* Ga DB (N_3 back-bonds) with added Cl, SiO2 on polar Al0.25Ga0.75N, near-interface, 0.6 Å from interface 1 on the Al0.25Ga0.75N side, metal-face Al0.25Ga0.75N(0001) in contact with SiO2: DFT-HSE06 (remark: one site in one model; the site was built around H, so may be tight; a lower structure may be missing; the passivant doesn't stay bonded at the defect; the defect moves or rebonds away from this site; not checked against measurements) E_pass (vs. Cl2 molecules, EF at Al0.25Ga0.75N midgap, exothermic if negative) -1.17 eV, energy of passivation by HCl with release of 1/2 H2 (exothermic if negative), Fermi level at mid-gap of Al0.25Ga0.75N -0.19 eV
* near-interfacial V_O defect containing 2 added Cl atoms, a-SiO2 on a-InGaZnO4, at a depth of 1.3 Å in amorphous InGaZnO4 from interface 1: DFT-HSE06 (remark: one site in one model; a lower structure may be missing; includes a wider rearrangement of the stack; not checked against measurements) passivation energy with respect to molecular Cl2 for EF at midgap of amorphous InGaZnO4 (exothermic < 0) 0.62 eV, passivation reaction energy (negative if exothermic) from 2 HCl, releasing H2, Fermi level at mid-gap of amorphous InGaZnO4 2.58 eV
* chlorine–oxygen-vacancy complex in the vicinity of the Si(001)–HfO2 interface, 0.3 Å into amorphous HfO2 from interface 1, the upper Si(001) face against HfO2: DFT-HSE06 (remark: one site in one model; the defect moves or rebonds away from this site; a nearby site is lower; includes a wider rearrangement of the stack; not checked against measurements) defect passivation energy with chemical potentials set by Cl2 molecules (Fermi energy at Si midgap, negative if exothermic) -2.46 eV, reaction energy ΔE of defect + HCl → passivated defect + 1/2 H2 (Fermi level at Si midgap, negative when exothermic) -1.48 eV
* an O vacancy with added Cl near the interface of amorphous Al2O3 on monolayer MoS2, 1.5 Å into the amorphous Al2O3 from interface 1: HSE06+D3(BJ) (remark: one site in one model; includes a wider rearrangement of the stack; a lower structure may be missing; not checked against measurements) passivation energy with atoms taken from or released to Cl2 molecules, EF at mid-gap of 1L MoS2 (negative exothermic) -1.96 eV, passivation reaction energy (negative if exothermic) from HCl, releasing 1/2 H2 (Fermi level at mid-gap of monolayer MoS2) -0.99 eV
* gallium dangling bond back-bonded to three N atoms with an Cl atom added, near the interface of SiO2 on GaN(1-100), 0.6 Å from interface 1 on the GaN side: DFT-HSE06 (remark: one site in one model; the site was built around H, so may be tight; a lower structure may be missing; not checked against measurements) E_pass (vs. Cl2 molecules, EF at GaN midgap, exothermic if negative) -0.36 eV, energy of passivation by HCl with release of 1/2 H2 (exothermic if negative), Fermi level at mid-gap of GaN 0.62 eV